Calculated properties

Calculations on the recoil ejection of Cu from the surface of pristine Cu(111) after an uptake of 27.3 H atoms nm⁻² (out-of-plane outward kick to Cu, surface bonds 9 Cu-Cu and 4 Cu-H, 0.98 Å below the highest atom, 0.66 nm² cell, T 0 K) with r2SCAN+rVV10 on r2SCAN geometries (remark: the same calculation in r2SCAN missed its lab check on differences between elements' cohesive energies) yield a frozen-atom removal energy (to take neutral Cu far away with every atom frozen) of 5.07 eV. Calculations on the mean spectrum of 64 random O atoms in amorphous phase of In-Ga-Zn-O with 1:3:2 cation stoichiometry (defect-free, 1 eV broadening, energy axis calibrated against the measured ZnO peak) with r2SCAN with half a core hole (remark: not checked against measurements; a learned potential made the glass) yield a peak cross-section of the O K-edge absorption (the only peak) of 1.01 Mb. Calculations on W migration by the vacancy mechanism in HfC (space group Fm-3m) (on Hf's site, paired with a vacancy of Hf) with RPBE on r2SCAN geometries (remark: the same calculation in r2SCAN missed its lab check; a lower path may be missing) yield an activation energy of diffusion at a fixed vacancy concentration of 5.08 eV. With r2SCAN+rVV10, we obtain for w-Al0.67Sc0.33N:Y with Y at 16.7% of cation sites ((0001) layer under equibiaxial strain of +3%, one Al24Sc16Y8N48 special quasi-random cell, domain-wall-free polarity inversion through the h-BN-like layered structure) (remark: this method missed its lab check; real films switch at far lower fields) an intrinsic coercive field from the path's steepest slope (forward) of 9.3 MV/cm and an intrinsic coercive field from the path's steepest slope (backward) of 9.5 MV/cm.